Calculated properties

zinc-blende GaAs (F-43m), P on As's site, neutral | DFT (PBEsol) | distance between P and its 4 nearest Ga neighbours: 2.40 Å | force constant k of the P–Ga stretch (4 nearest Ga atoms): 5.7 eV/Å²
indium gallium zinc oxide (ZnInGaO<sub>4</sub>) (R3m, no. 160), P-for-O substitution (P<sub>O</sub>), ordered approximation, O position with 3 Ga + 1 Zn in the first coordination shell, net defect charge -1 | hybrid DFT (HSE06) (remark: its small supercell probably lowers the symmetry) | distance between P and its 3 nearest Ga neighbours: 2.18 Å | force constant k of the P–Ga stretch (3 nearest Ga atoms): 13.7 eV/Å² | shortest P–In interatomic distance: 2.47 Å | k<sub>stretch</sub>(P–In) for the nearest In: 8.1 eV/Å² | shortest P–Zn interatomic distance: 2.93 Å | k<sub>stretch</sub>(P–Zn) for the nearest Zn: -0.2 eV/Å²